Calculated properties

## Pd(100)|MgO|NiO|MgO at −1.5% strain
VASP (PBE+U) results
work function Φ: 3.55 eV
ordering energy ΔE: 67.2 meV
work of separation: 0.665 J/m^2

## Ag(100)|MgO|NiO|NiO at +2% strain
VASP (PBE+U) results
work function Φ: 3.68 eV
ordering energy ΔE: 44.3 meV
work of separation: 0.389 J/m^2

## Au(100)/NiO/NiO/MgO heterostructure at −2% strain
Our DFT code (r²SCAN) results
work function Φ: 3.27 eV
ordering energy ΔE: 119 meV
thickness-integrated film stress: -2.76 N/m
work of separation: 0.827 J/m^2

## Ag(100)|NiO|NiO at +1% strain
Our DFT code (PBE) results
work function Φ: 4.19 eV
ordering energy ΔE: 124 meV
thickness-integrated film stress: 5.67 N/m
work of separation: 0.775 J/m^2